Formula & Symmetry & System & Functional & Remark & Result \\
\hline
interstitial Rh in amorphous TeO₂ & - & charge state q = +3, electron chemical potential at midgap, average over the cells' most stable sites & r2SCAN & not checked against measurements; a learned potential made the glass & E_sol vs. bulk Rh 1.70 eV; solution energy referenced to the isolated Rh atom -3.71 eV \\
interstitial Ni in amorphous TiSi₂O₆ & - & charge state 0, ground-state site in each structural model, averaged over models & HSE06 on r2SCAN geometries & not checked against measurements; a learned potential made the glass; an electronic state is unsure & solution energy referenced to the isolated Ni atom -1.84 eV \\
titanium aluminum carbide Ti₂AlC & P6₃/mmc & V_Ti–P complex, 5 Ti and 7 Al neighbouring P, after migration of one Al from its own sublattice to that of Ti, energy to create the vacancy included, P supplied by P2 gas, Ti removed to a pure Ti reservoir & r2SCAN & not checked against measurements & dissolution energy neglecting zero-point vibrations 0.29 eV; E_sol (with ZPE) 0.29 eV \\
HfN (hafnium(III) nitride) & Fm3̄m & interstitial Sb (Sbᵢ) & optB86b-vdW on r2SCAN geometries & not checked against measurements; it pushes an atom of N off its site & E_sol(Sb) vs. bulk Sb 12.61 eV \\
MoSi₂ (moly disilicide) & I4/mmm & Ir-on-Si substitution (IrSi), element-rich limits at μi = μi(pure element) or where a vacancy formation energy reaches zero, other compounds neglected & optB86b-vdW on r2SCAN geometries & not checked against measurements; may not be converged with the cell's size & solution energy of Ir under Mo-rich conditions, relative to bulk Ir 2.23 eV; solution energy of Ir under Si-rich conditions, relative to bulk Ir 2.92 eV \\
tantalum nitride Ta₄N₅ & I4/m & Rh-on-N substitution (RhN), lowest of the nonequivalent sites, elemental-reference or zero-vacancy-energy bounds for the rich limits, equilibrium with other compounds disregarded & optB86b-vdW on r2SCAN geometries & not checked against measurements & solution energy of Rh under Ta-rich conditions, relative to bulk Rh 1.09 eV; solution energy of Rh under N-rich conditions, relative to bulk Rh 3.13 eV \\
IrO₂ (iridium(IV) oxide) & P4₂/mnm & Si-on-Ir substitution (SiIr) & r2SCAN & not checked against measurements & Si impurity formation energy, referenced to bulk Si and bulk Ir -4.65 eV \\
RuAl (ruthenium monoaluminide) & Pm3̄m & La-on-Al substitution (LaAl), element-rich limits at μi = μi(pure element) or where a vacancy formation energy reaches zero, other compounds neglected & optB86b-vdW on r2SCAN geometries & not checked against measurements & solution energy of La under Ru-rich conditions, relative to bulk La 1.42 eV; solution energy of La under Al-rich conditions, relative to bulk La 2.68 eV \\